DFT results

CaAg2S2 (P-3m1) by PBEsol-1/2 => PBEsol-1/2 band gap indirectness (E_dir − E_g) 0.04 eV